## Cl* on Rh(211) with 5.6 pre-adsorbed Cl* per nm², surface cell area 1.07 nm²
rev-vdW-DF2 results
shortest adsorbate-to-substrate Cl–Rh bond distance: 2.38 Å